First-principles data

WCoSi (Ama2) | r2SCAN | average energy of a set of vacancies: 2.03 eV
SrAlSi5O2N7 (P1) | r2SCAN | G: 75 GPa | Young's modulus of elasticity: 193 GPa
ordered Cs₀.₅K₀.₅Se (Pmc2₁, orthorhombic) | r2SCAN+rVV10 | ρ_calc: 4.05 g/cm^3 | energy relative to competing phases: 24 meV/atom | cohesive energy Ec: 2.89 eV/atom
LiYTe2 (P-3m1), (10-12) surface | r2SCAN | γ_surf: 0.38 J/m^2
ordered In₀.₅Al₁.₅O₃ (R3, rhombohedral) | r2SCAN | B0: 225 GPa
YNi₃B₂(10-10) slab (P6/mmm, hexagonal), spin polarisation off | r2SCAN | γ_surf: 1.86 J/m^2
Mg₇Cd₈SnSi₁₆P₃₂ (P2, monoclinic) | r2SCANh | average volume per atom: 21.1 Å^3/atom
Ta₂Nb₅B₄C₄ (Immm, orthorhombic) | r2SCAN | average volume per atom: 10.9 Å^3/atom
Cs3BiS4 (Pnma) | r2SCAN+rVV10 | magnetization M: 0.00 μB per atom
1T-iron ditelluride | r2SCAN+rVV10 | ρ_calc: 6.98 g/cm^3 | energy relative to competing phases: 63 meV/atom | cohesive energy Ec: 3.32 eV/atom | DOS at the Fermi level: 0.59 per eV per atom [observed: FeTe2 (Pnnm): density 8.094 g/cm³ (300 K), cohesive energy 3.02 eV per atom (atomization enthalpy at 298 K, from formation enthalpy)]
Ba₅Bi₂Te₂ (R-3m, rhombohedral) | HSE06 | theoretical bandgap energy: 1.61 eV
SrCa(O2)2 (C2) | r2SCAN+rVV10 | ρ_calc: 3.89 g/cm^3 | energy relative to competing phases: 21 meV/atom | cohesive energy Ec: 4.75 eV/atom